At the PET-OMat-S+D3(BJ) (machine-learned potential) level, MgZn2O3 (space group P3m1, no. 156) (-1.5% isotropic strain within the (10-10) plane) shows an energy relative to the unstrained cell of 2.989 meV/atom and a mean in-plane stress, positive in tension of -2.584 GPa.

According to MACE-MPA-0 (machine-learned potential), PtPdSi2 (space group Pmn2_1, no. 31) (+1% axial strain in the [100] direction) has an energy relative to the unstrained cell of 0.438 meV/atom and a uniaxial stress, positive in tension of 0.948 GPa.

At the PET-OMat-S+D3(BJ) (machine-learned potential) level, Sc3In2N5 (space group C2/m) (-2.25% uniaxial strain along [001], other dimensions held) shows an energy relative to the unstrained cell of 6.846 meV/atom and a uniaxial stress, positive in tension of -8.430 GPa.

At the PBEsol level, GaAlP2 (space group P-4m2, no. 115) (+0.75% axial strain in the [001] direction) shows an energy relative to the unstrained cell of 0.306 meV/atom and a uniaxial stress, positive in tension of 0.692 GPa.

According to LDA, WMoS2Se2 (space group P3m1, no. 156) (-1.5% isotropic strain within the (0001) plane) has an energy relative to the unstrained cell of 7.251 meV/atom and a mean in-plane stress, positive in tension of -4.383 GPa.

At the PET-OMat-S (machine-learned potential) level, MgS (space group P6_3mc, no. 186) (+2% isotropic strain within the (0001) plane) shows an energy relative to the unstrained cell of 5.461 meV/atom and a mean in-plane stress, positive in tension of 1.859 GPa.

At the MACE-MPA-0 (machine-learned potential) level, TaNbN2 (space group Ama2, no. 40) (-1.6% isotropic strain within the (100) plane) shows an energy relative to the unstrained cell of 14.22 meV/atom and a mean in-plane stress, positive in tension of -13.32 GPa.

At the MACE-MPA-0 (machine-learned potential) level, InAlN2 (space group Pna21) (+2% uniaxial strain along [010]) shows an energy relative to the unstrained cell of 2.939 meV/atom and a uniaxial stress, positive in tension of 3.562 GPa.

At the PBE level, tetragonal SrC2 (space group I4/mmm, no. 139) (+1% axial strain in the [001] direction) shows an energy relative to the unstrained cell of 0.688 meV/atom and a uniaxial stress, positive in tension of 1.601 GPa.

At the PET-OMat-S (machine-learned potential) level, D022 VNi3 (space group I4/mmm) (+0.5% uniaxial strain along [001]) shows an energy relative to the unstrained cell of 0.169 meV/atom and a uniaxial stress, positive in tension of 0.935 GPa.

According to rigid-ion Morse (force field), CoNiTi2O6 (space group R3, no. 146) (+2.4% axial strain in the [0001] direction) (remark: not the ground state) has an energy relative to the unstrained cell of 4.451 meV/atom and a uniaxial stress, positive in tension of 5.622 GPa.

According to PBEsol, Ga3AsSb2 (space group I-4m2, no. 119) (+3% isotropic strain within the (001) plane) (remark: doubtful) has an energy relative to the unstrained cell of 11.91 meV/atom.